Computed values

Formula	Symmetry	System	Functional	Remark	Result
CaPdPb	P-62m	r2SCAN structure	PBEsol + Boltzmann transport with a constant mean free path	the same calculation in r2SCAN missed its lab check	ordinary weak-field Hall coefficient at 295 K (negative if electron-like) (field along a) 2.30 ×10⁻¹⁰ m³/C; ordinary weak-field Hall coefficient at 295 K (negative if electron-like) (field along c) 6.51 ×10⁻¹⁰ m³/C; ordinary weak-field Hall coefficient at 295 K (negative if electron-like) (averaged over directions) 3.70 ×10⁻¹⁰ m³/C
cubic Ni2Mo3N	#213	after r2SCAN structural relaxation	LAK + Boltzmann transport with a constant relaxation time	the same calculation in r2SCAN missed its lab check on Hall coefficients for a constant mean free path; may not be converged	ordinary weak-field Hall coefficient at 295 K (negative if electron-like) 2.37 ×10⁻¹⁰ m³/C
AlB2-type lutetium diboride	-	after r2SCAN structural relaxation	HSE06 + Boltzmann transport with a constant mean free path	the same calculation in r2SCAN missed its lab check	ordinary weak-field Hall coefficient at 295 K (negative if electron-like) (field along a) 0.286 ×10⁻¹⁰ m³/C; ordinary weak-field Hall coefficient at 295 K (negative if electron-like) (field along c) -1.27 ×10⁻¹⁰ m³/C; ordinary weak-field Hall coefficient at 295 K (negative if electron-like) (averaged over directions) -0.233 ×10⁻¹⁰ m³/C
Chevrel-phase Mo6YS8	-	after r2SCAN structural relaxation	LAK + Boltzmann transport with a constant mean free path	the same calculation in r2SCAN missed its lab check; so anisotropic that a polycrystal's value can lie far from the mean	ordinary weak-field Hall coefficient at 295 K (negative if electron-like) (field along a) 11.6 ×10⁻¹⁰ m³/C; ordinary weak-field Hall coefficient at 295 K (negative if electron-like) (field along c) 27.2 ×10⁻¹⁰ m³/C; ordinary weak-field Hall coefficient at 295 K (negative if electron-like) (averaged over directions) 16.8 ×10⁻¹⁰ m³/C
orthorhombic GaCa	#63	geometry optimized at the r²SCAN level, axis convention a < c < b	PBEsol + Boltzmann transport with a constant mean free path	the same calculation in r2SCAN missed its lab check; the lattice has imaginary phonons at 295 K in one or more functionals; so anisotropic that a polycrystal's value can lie far from the mean	ordinary weak-field Hall coefficient at 295 K (negative if electron-like) (field along a) 8.99 ×10⁻¹⁰ m³/C; ordinary weak-field Hall coefficient at 295 K (negative if electron-like) (field along b) -0.965 ×10⁻¹⁰ m³/C; ordinary weak-field Hall coefficient at 295 K (negative if electron-like) (field along c) -1.42 ×10⁻¹⁰ m³/C; ordinary weak-field Hall coefficient at 295 K (negative if electron-like) (averaged over directions) 2.20 ×10⁻¹⁰ m³/C
hexagonal Ni6MgSi6	#191	after r2SCAN structural relaxation	LAK + Boltzmann transport with a constant mean free path	the same calculation in r2SCAN missed its lab check; a component's sign depends on the scattering that is assumed; so anisotropic that a polycrystal's value can lie far from the mean	ordinary weak-field Hall coefficient at 295 K (negative if electron-like) (field along a) -1.81 ×10⁻¹⁰ m³/C; ordinary weak-field Hall coefficient at 295 K (negative if electron-like) (field along c) -4.74 ×10⁻¹⁰ m³/C; ordinary weak-field Hall coefficient at 295 K (negative if electron-like) (averaged over directions) -2.78 ×10⁻¹⁰ m³/C
cubic Ag8Ca3	#229	after r2SCAN structural relaxation	HSE06 + Boltzmann transport with a constant mean free path	the same calculation in r2SCAN missed its lab check	ordinary weak-field Hall coefficient at 295 K (negative if electron-like) -3.54 ×10⁻¹⁰ m³/C
rhombohedral Mo6TlSe8	#148	after r2SCAN structural relaxation	PBEsol + Boltzmann transport with a constant relaxation time	the same calculation in r2SCAN missed its lab check on Hall coefficients for a constant mean free path; a component's sign depends on the scattering that is assumed	ordinary weak-field Hall coefficient at 295 K (negative if electron-like) (field along a) 2.25 ×10⁻¹⁰ m³/C; ordinary weak-field Hall coefficient at 295 K (negative if electron-like) (field along c) 1.11 ×10⁻¹⁰ m³/C; ordinary weak-field Hall coefficient at 295 K (negative if electron-like) (averaged over directions) 1.87 ×10⁻¹⁰ m³/C
hexagonal IrAl3	#194	after r2SCAN structural relaxation	LAK + Boltzmann transport with a constant relaxation time	the same calculation in r2SCAN missed its lab check on Hall coefficients for a constant mean free path; a component's sign depends on the scattering that is assumed	ordinary weak-field Hall coefficient at 295 K (negative if electron-like) (field along a) 10.2 ×10⁻¹⁰ m³/C; ordinary weak-field Hall coefficient at 295 K (negative if electron-like) (field along c) 21.9 ×10⁻¹⁰ m³/C; ordinary weak-field Hall coefficient at 295 K (negative if electron-like) (averaged over directions) 14.1 ×10⁻¹⁰ m³/C
Ru2Al3	I4/mmm	r2SCAN structure	r2SCAN with spin–orbit coupling + Boltzmann transport with a constant relaxation time	the same calculation in r2SCAN missed its lab check on Hall coefficients for a constant mean free path; so anisotropic that a polycrystal's value can lie far from the mean	ordinary weak-field Hall coefficient at 295 K (negative if electron-like) (field along a) 3.75 ×10⁻¹⁰ m³/C; ordinary weak-field Hall coefficient at 295 K (negative if electron-like) (field along c) 3.34 ×10⁻¹⁰ m³/C; ordinary weak-field Hall coefficient at 295 K (negative if electron-like) (averaged over directions) 3.62 ×10⁻¹⁰ m³/C
hexagonal La10Si8O3	#191	after r2SCAN structural relaxation	HSE06 + Boltzmann transport with a constant relaxation time	the same calculation in r2SCAN missed its lab check on Hall coefficients for a constant mean free path	ordinary weak-field Hall coefficient at 295 K (negative if electron-like) (field along a) 1.16 ×10⁻¹⁰ m³/C; ordinary weak-field Hall coefficient at 295 K (negative if electron-like) (field along c) -7.89 ×10⁻¹⁰ m³/C; ordinary weak-field Hall coefficient at 295 K (negative if electron-like) (averaged over directions) -1.86 ×10⁻¹⁰ m³/C
WC-type molybdenum monocarbide	-	-	PBEsol + Boltzmann transport with electron-phonon scattering	the same calculation in r2SCAN missed its lab check on Hall coefficients for a constant mean free path	ordinary weak-field Hall coefficient at 295 K (negative if electron-like) (field along a) 5.01 ×10⁻¹⁰ m³/C; ordinary weak-field Hall coefficient at 295 K (negative if electron-like) (field along c) 7.79 ×10⁻¹⁰ m³/C; ordinary weak-field Hall coefficient at 295 K (negative if electron-like) (averaged over directions) 5.94 ×10⁻¹⁰ m³/C; phonon-limited Hall mobility at 295 K (from the means over directions) 80 cm²/(V s)
hexagonal Pb3Ca5	#193	after r2SCAN structural relaxation	PBEsol + Boltzmann transport with a constant relaxation time	the same calculation in r2SCAN missed its lab check on Hall coefficients for a constant mean free path; so anisotropic that a polycrystal's value can lie far from the mean	ordinary weak-field Hall coefficient at 295 K (negative if electron-like) (field along a) -1.43 ×10⁻¹⁰ m³/C; ordinary weak-field Hall coefficient at 295 K (negative if electron-like) (field along c) -29.5 ×10⁻¹⁰ m³/C; ordinary weak-field Hall coefficient at 295 K (negative if electron-like) (averaged over directions) -10.8 ×10⁻¹⁰ m³/C
hexagonal PtSrSb	#187	after r2SCAN structural relaxation	r2SCAN with spin–orbit coupling + Boltzmann transport with a constant relaxation time	the same calculation in r2SCAN missed its lab check on Hall coefficients for a constant mean free path; without dispersion, so weakly bound layers or chains may lie too far apart; so anisotropic that a polycrystal's value can lie far from the mean	ordinary weak-field Hall coefficient at 295 K (negative if electron-like) (field along a) 2.15 ×10⁻¹⁰ m³/C; ordinary weak-field Hall coefficient at 295 K (negative if electron-like) (field along c) 6.20 ×10⁻¹⁰ m³/C; ordinary weak-field Hall coefficient at 295 K (negative if electron-like) (averaged over directions) 3.50 ×10⁻¹⁰ m³/C
orthorhombic IrGe	#62	r2SCAN-optimized geometry with lattice parameters b < a < c	HSE06 + Boltzmann transport with a constant mean free path	the same calculation in r2SCAN missed its lab check; so anisotropic that a polycrystal's value can lie far from the mean	ordinary weak-field Hall coefficient at 295 K (negative if electron-like) (field along a) 1.63 ×10⁻¹⁰ m³/C; ordinary weak-field Hall coefficient at 295 K (negative if electron-like) (field along b) 1.15 ×10⁻¹⁰ m³/C; ordinary weak-field Hall coefficient at 295 K (negative if electron-like) (field along c) 2.38 ×10⁻¹⁰ m³/C; ordinary weak-field Hall coefficient at 295 K (negative if electron-like) (averaged over directions) 1.72 ×10⁻¹⁰ m³/C
L21 ZnNi2Ge	-	after r2SCAN structural relaxation	PBEsol + Boltzmann transport with a constant mean free path	the same calculation in r2SCAN missed its lab check	ordinary weak-field Hall coefficient at 295 K (negative if electron-like) 0.483 ×10⁻¹⁰ m³/C
hexagonal Sn3Zr5Si	#193	after r2SCAN structural relaxation	PBEsol + Boltzmann transport with a constant relaxation time	the same calculation in r2SCAN missed its lab check on Hall coefficients for a constant mean free path; so anisotropic that a polycrystal's value can lie far from the mean	ordinary weak-field Hall coefficient at 295 K (negative if electron-like) (field along a) -3.39 ×10⁻¹⁰ m³/C; ordinary weak-field Hall coefficient at 295 K (negative if electron-like) (field along c) 0.308 ×10⁻¹⁰ m³/C; ordinary weak-field Hall coefficient at 295 K (negative if electron-like) (averaged over directions) -2.16 ×10⁻¹⁰ m³/C
CaPtIn	Pnma	r2SCAN structure, axes b < a < c	PBEsol + Boltzmann transport with a constant mean free path	the same calculation in r2SCAN missed its lab check; so anisotropic that a polycrystal's value can lie far from the mean	ordinary weak-field Hall coefficient at 295 K (negative if electron-like) (field along a) 3.30 ×10⁻¹⁰ m³/C; ordinary weak-field Hall coefficient at 295 K (negative if electron-like) (field along b) -2.81 ×10⁻¹⁰ m³/C; ordinary weak-field Hall coefficient at 295 K (negative if electron-like) (field along c) 2.31 ×10⁻¹⁰ m³/C; ordinary weak-field Hall coefficient at 295 K (negative if electron-like) (averaged over directions) 0.933 ×10⁻¹⁰ m³/C
MAX-phase niobium gallium carbide	-	after r2SCAN structural relaxation	r2SCAN with spin–orbit coupling + Boltzmann transport with a constant relaxation time	the same calculation in r2SCAN missed its lab check on Hall coefficients for a constant mean free path; a component's sign depends on the scattering that is assumed; so anisotropic that a polycrystal's value can lie far from the mean	ordinary weak-field Hall coefficient at 295 K (negative if electron-like) (field along a) -3.67 ×10⁻¹⁰ m³/C; ordinary weak-field Hall coefficient at 295 K (negative if electron-like) (field along c) 0.078 ×10⁻¹⁰ m³/C; ordinary weak-field Hall coefficient at 295 K (negative if electron-like) (averaged over directions) -2.42 ×10⁻¹⁰ m³/C
cubic SnZrNi2	#225	-	RPBE + Boltzmann transport with electron-phonon scattering	the same calculation in r2SCAN missed its lab check on Hall coefficients for a constant mean free path	ordinary weak-field Hall coefficient at 295 K (negative if electron-like) 3.38 ×10⁻¹⁰ m³/C; phonon-limited Hall mobility at 295 K 5.9 cm²/(V s)
C14 Laves phase Ru2Zr	-	after r2SCAN structural relaxation	r2SCAN with spin–orbit coupling + Boltzmann transport with a constant mean free path	the same calculation in r2SCAN missed its lab check; the mean Hall coefficient's sign depends on the scattering that is assumed	ordinary weak-field Hall coefficient at 295 K (negative if electron-like) (field along a) 1.31 ×10⁻¹⁰ m³/C; ordinary weak-field Hall coefficient at 295 K (negative if electron-like) (field along c) -2.58 ×10⁻¹⁰ m³/C; ordinary weak-field Hall coefficient at 295 K (negative if electron-like) (averaged over directions) 0.014 ×10⁻¹⁰ m³/C
LaPdIn2	Cmcm	r2SCAN structure, axes a < c < b	PBEsol + Boltzmann transport with a constant relaxation time	the same calculation in r2SCAN missed its lab check on Hall coefficients for a constant mean free path; a component's sign depends on the scattering that is assumed	ordinary weak-field Hall coefficient at 295 K (negative if electron-like) (field along a) 0.217 ×10⁻¹⁰ m³/C; ordinary weak-field Hall coefficient at 295 K (negative if electron-like) (field along b) -1.66 ×10⁻¹⁰ m³/C; ordinary weak-field Hall coefficient at 295 K (negative if electron-like) (field along c) 3.58 ×10⁻¹⁰ m³/C; ordinary weak-field Hall coefficient at 295 K (negative if electron-like) (averaged over directions) 0.715 ×10⁻¹⁰ m³/C
hexagonal AlBaGe	#187	after r2SCAN structural relaxation	PBEsol + Boltzmann transport with a constant mean free path	the same calculation in r2SCAN missed its lab check; the lattice has imaginary phonons at 295 K in one or more functionals; so anisotropic that a polycrystal's value can lie far from the mean	ordinary weak-field Hall coefficient at 295 K (negative if electron-like) (field along a) 1.58 ×10⁻¹⁰ m³/C; ordinary weak-field Hall coefficient at 295 K (negative if electron-like) (field along c) -2.95 ×10⁻¹⁰ m³/C; ordinary weak-field Hall coefficient at 295 K (negative if electron-like) (averaged over directions) 0.069 ×10⁻¹⁰ m³/C
tetragonal Pd2LuSi2	#139	after r2SCAN structural relaxation	HSE06 + Boltzmann transport with a constant relaxation time	the same calculation in r2SCAN missed its lab check on Hall coefficients for a constant mean free path	ordinary weak-field Hall coefficient at 295 K (negative if electron-like) (field along a) 0.604 ×10⁻¹⁰ m³/C; ordinary weak-field Hall coefficient at 295 K (negative if electron-like) (field along c) -0.830 ×10⁻¹⁰ m³/C; ordinary weak-field Hall coefficient at 295 K (negative if electron-like) (averaged over directions) 0.126 ×10⁻¹⁰ m³/C